Simulation summary

| Crystal | Case | Theory | Remark | Result |
|---|---|---|---|---|
| H interstitial in amorphous Ga-Zn-O (Ga:Zn = 1:5) | charge -1, with H bonded to Ga at 1.61 Å, Zn at 1.96 Å, and 2.46 Å from the nearest O | DFT (r2SCAN) | a learned potential made the glass; this method's wavenumbers just missed their lab check | top harmonic frequency among the H vibrations 1710 cm^-1; net charge on H by Bader partitioning -0.45 e |
| Ge(110) surface with its remaining dangling bonds terminated by H | reaction SiH2Cl2(g) → SiHCl2* + H* (dissociative adsorption) at two bonded surface atoms (bare Ge and bare Ge), 1.36 nm² cell | r2SCAN+rVV10 | this method missed its lab check on barriers | energy barrier measured from the adsorbed state 0.72 eV; transition state energy with respect to the isolated reactants 0.34 eV; E_a,rev 2.08 eV; ΔE‡_overall, largest rise from any state to a subsequent one 0.72 eV |